PBEsol gives the band of the symmetric O-C stretch of CH bonded to two O (mixed with the bend of CH bonded to two O; one mode per cell) at the reacting site after the step O-HfCl3* + HCOOH → O-HfCl2(O2CH)* + HCl (earlier: HfCl4 binds at O-H and loses Cl as HCl) on α-cristobalite SiO2(101) with 4.9 single silanols per nm² (1.6 nm² cell) (remark: not checked against measurements; another conformer than in r2SCAN+rVV10; the product may have lower forms; rough, from few k-points) an infrared intensity (per cell, summed over both in-plane directions) of 95 km/mol.